Calculated properties

Task: estimate the PBEsol result for Zn substituting for Al in orthorhombic Ca2GaAl (Cmcm) (1 of 8 replaced).
Answer: DOS within ~0.4 eV of E_F 0.613 states/eV per atom

Q: What does LDA give for tetragonal Cu9Al2Ge (P4/mmm)?
A: The DOS within ~0.4 eV of E_F is 0.294 states/eV per atom.

Task: estimate the HSE06+D3(BJ) result for triclinic HfTa2Pt2S10 (P-1).
Answer: DOS within ~0.4 eV of E_F 0.234 states/eV per atom

Task: estimate the r²SCAN+rVV10 result for Fe substituting for Mn in cubic TiMn2 (Fd-3m) (1 of 16 replaced) (remark: doubtful).
Answer: DOS within ~0.4 eV of E_F 0.698 states/eV per atom, spin polarization near the Fermi level 3.31 %, net magnetic moment of the simulation cell (spin only) 17.02 μB and largest atomic spin magnetic moment 2.641 μB